Calculated properties

| Crystal | Symmetry | Functional | Result |
|---|---|---|---|
| orthorhombic BrCl (bromine monochloride) | Cmcm | vdW-DF2 | theoretical density 3.02 g/cm^3 |
| NiAs-type zirconium monotelluride | - | r²SCAN+rVV10 | theoretical density 7.62 g/cm^3; decomposition energy (negative if stable) 81 meV per atom; cohesive energy E_c 5.24 eV atom⁻¹; density of states at the Fermi level 0.36 per eV per atom |